Calculated properties

uncovered (0001) face of ruthenium, surface Ru atom (bonded to 9 Ru, and to Si of the adsorbate; level with the adsorbate-free surface's top heavy atom; one of 2 alike) beside intact adsorbed SiCl2, coverage 0.99 × 10¹⁴ cm⁻² by PBEsol ΔSCF on r2SCAN+rVV10 geometries (remark: its lab check passed, but had no case like this; at best metastable, as a reacted form is lower) => Ru 3d5/2 core-electron binding energy (CEBE) from EF on a scale anchored to one measured line 279.58 eV, Ru 3d5/2 CLS relative to the substrate component -0.41 eV
bare RuAl(110), surface Ru atom (bonded to 6 Al and 4 Ru, and to Cl of the adsorbate; 0.1 Å above the adsorbate-free surface's top heavy atom) beside intact adsorbed PCl3, coverage 1.00 per nm² by r2SCAN ΔSCF on r2SCAN+rVV10 geometries (remark: its lab check passed, but had no case like this; its calibration, in a metal, may not carry over; at best metastable, as a reacted form is lower) => Ru 3d5/2 core-electron binding energy (CEBE) from EF on a scale anchored to one measured line 278.77 eV